Calculated properties

formula; symmetry; case; theory; remark; result
PH3 adsorbed on fluorinated monoclinic HfO2(001) with 7.6 bridging F per nm²; -; molecular adsorption, coverage 0.95 nm⁻²; ωB97M-V//r²SCAN+rVV10; "not checked against measurements; one of several forms of this termination; the surface is metastable, as it has a lower form"; Ead (negative values indicate attraction to the surface) -0.86 eV
surface reaction OOH_ads → OH_ads + O_ads on single-crystal Ir(111); -; -; harmonic transition-state theory on RPBE//rev-vdW-DF2; no saddle was found on the path; log10(k_rev/s⁻¹) at 300 °C, per site at unit coverages -5.4
Be-doped rocksalt Al0.75Sc0.25N with 18.8% cation substitution and charge-compensating vacancies on 6.25% of the nitrogen sites; -; σ = 0, single SQS configuration, Al27Sc12Be9N45; HSE06 on r²SCAN+rVV10 geometries; this method missed its lab check; calculated band gap (counting any defect levels) 2.5 eV
calcium disilicide (CaSi2); R-3m; 0.2 atomic percent excess calcium; RPBE + transition-state theory with r²SCAN vibrations; "the same calculation in r2SCAN missed its lab check on diffusion in compounds; a lower path may exist"; "Arrhenius activation energy of the basal-plane mass-transport diffusion coefficient of Ca (not the tracer coefficient) at 300 °C 3.02 eV; log10[D_Ca (cm² s⁻¹)] for net mass transport, not tracer diffusion, at 100 °C, ⊥ c -35.9; log10[D_Ca (cm² s⁻¹)] for net mass transport, not tracer diffusion, at 300 °C, ⊥ c -23.5; log10[D_Ca (cm² s⁻¹)] for net mass transport, not tracer diffusion, at 400 °C, ⊥ c -19.5"